First-principles data

We ran DFT-r2SCAN on LiTi₂N₃ in C2/c and found that its V/N is 9.3 Å^3/atom. When KNaCu6S4 in Cm is calculated with r²SCAN+rVV10, the K_0 is 54 GPa. When Nb₈V₂Tc₄O₇ in P4/mmm is calculated with DFT-r2SCAN, the density is 8.18 g cm⁻³, the decomposition energy ΔE_d (compound minus competing phases) is 124 meV per atom, the energy of cohesion is 6.55 eV per atom and the N(E_F) is 0.50 per eV per atom. We ran DFT-r2SCAN on ScHf2N2 in Immm and found that its V/N is 14.0 Å^3/atom. When SrCaTi₂O₆ in R3 is calculated with DFT-r2SCAN, the magnetic moment per atom is 0.00 μB per atom. When PbMg₄GeV₂O₁₂ in I2₁2₁2₁ is calculated with DFT-r2SCAN, the calculated band gap E_g is 2.09 eV. When samarium oxide in Ia3̄ is calculated with DFT-r2SCAN (remark: 4f moments left out), the magnetic moment per atom is 0.00 μB per atom. When Li₂Si₁₃C₁₃ in R3m is calculated with DFT-PBEsol, the magnetic moment per atom is 0.00 μB per atom. When RbRaYWO₆ (110) in F4̄3m is calculated with DFT-r2SCAN, the specific surface energy is 1.19 J m⁻². When Cu4Ni3MoO8 in R-3m is calculated with DFT-r2SCAN, the formation energy per atom is -1.12 eV per atom. We ran DFT-r2SCAN on Na₂Ni₂Co₃AlO₁₂ in P31m and found that its formation energy per atom is -1.47 eV per atom. When the (10-11) surface of LuHf7NiRh4Ir3Bi8 in R3m (no spin) is calculated with r²SCAN+rVV10 (remark: may be polar), the specific surface energy is 1.83 J m⁻². When C15 ZrCr₂ (111) in Fd3̄m (NM calculation) is calculated with DFT-PBEsol, the specific surface energy is 3.02 J m⁻². When Na₂B₁₄P₂O₅N₁₄H₂ in P1̄ is calculated with G0W0 from r²SCAN, the calculated direct–fundamental quasiparticle gap difference (G₀W₀, electron–hole interaction neglected) is 0.09 eV. We ran DFT-PBEsol on cubic thulium dihydride (110) and found that its specific surface energy is 1.30 J m⁻². When BeAl2GeN4 in I-42m is calculated with DFT-r2SCAN, the V/N is 9.9 Å^3/atom. When Mn₃N (101̄1) in P6₃22 is calculated with DFT-r2SCAN, the specific surface energy is 1.65 J m⁻². We ran r²SCAN+rVV10 on OsAsS in Pbca and found that its density is 10.24 g cm⁻³, its decomposition energy ΔE_d (compound minus competing phases) is 29 meV per atom and its energy of cohesion is 5.34 eV per atom. Experiment gives OsAsS (arsenopyrite type, P21/c) a density of 10.07 g/cm³ (298 K, X-ray density). We ran DFT-r2SCAN on MgSnP₂ (211) in I4̄2d and found that its specific surface energy is 0.88 J m⁻². We ran DFT-PBEsol on Na₄Pd₂O in C2/c and found that its V/N is 15.9 Å^3/atom. When NbVZn₄Ga₂ in P4/mmm (spin-orbit: if heavy) is calculated with DFT-r2SCAN, the ρ(300 K) for 8 nm × 8 nm wire (r2SCAN, SOC-corrected where applicable) is 28.6 μΩ-cm. We ran DFT-r2SCAN on the (10-11) surface of YBiAl2O6 in R3 and found that its specific surface energy is 1.38 J m⁻². We ran r²SCANh, of the electrons alone, at long wavelengths on orthorhombic bismuth titanate in Aea2 and found that its optical refractive index is 2.418 and its Δn is 0.087. When Bi4Ti3O12 (phase not stated) is measured, the refractive index is 2.59 (single crystal). We ran DFT-HSE06 on LiGa3As2Se2 in P-4m2 and found that its calculated E_g (direct) is 1.72 eV. When the (01-18) surface of BaSn2Sb2 in R-3m is calculated with DFT-r2SCAN, the specific surface energy is 0.33 J m⁻². We ran r²SCAN+rVV10 on La3RuN5 in P4/ncc and found that its density is 7.02 g cm⁻³, its energy of cohesion is 5.90 eV per atom and its N(E_F) is 0.051 per eV per atom. We ran r²SCAN's bands fitted to HSE06's (without spin-orbit coupling) on titanium dioxide(B) in C2/m (temperature: 300, bands: hse06, carriers: holes, doping: 19) and found that its HSE06 band gap of the band structure used is 4.38 eV. We ran r²SCAN+rVV10 on BaHfTe₃ in Pnma (temperature: 300) and found that its r2SCAN Boltzmann-transport lattice thermal conductivity κ_l along the best-conducting direction at 300 K is 1.33 W/m-K, its κ_L (avg., isotopically pure, 300 K, r2SCAN-BTE) is 1.17 W/m-K, its four-phonon contribution to the total scattering rate of heat-carrying phonons at 300 K (BTE, r2SCAN) is 8.1 %, its phonon MFP at 50% of cumulative κ_L at 300 K from the Boltzmann transport equation with r2SCAN is 6.9 nm, its r2SCAN-BTE κ_l ∥ a at 300 K is 1.24 W/m-K and its b-axis κ_l at T = 300 K obtained by solving the BTE with the r²SCAN functional is 1.33 W/m-K. When AgZn3 in R-3m is calculated with DFT-r2SCAN, the transport spin polarization (negative if minority spins dominate) is 0.00 %, the smallest principal plasma frequency is 8.52 eV, the highest Drude plasma frequency along any direction is 8.76 eV, the ρλ is 9.0 10⁻¹⁶ Ω m², the ρ_0λ along the optimal transport axis is 8.6 10⁻¹⁶ Ω m² and the highest ρλ among the transport axes is 10.0 10⁻¹⁶ Ω m². We ran DFT-r2SCAN on LiAgIn2Te4 in Pc and found that its density is 5.25 g cm⁻³, its decomposition energy ΔE_d (compound minus competing phases) is 4 meV per atom and its energy of cohesion is 2.87 eV per atom. When La₃RuN₄F (101) in I4/mcm is calculated with r²SCAN+rVV10, the work function φ is 2.89 eV. We ran DFT-r2SCAN on Rb₂Bi in Pnma and found that its formation energy per atom is -0.48 eV per atom.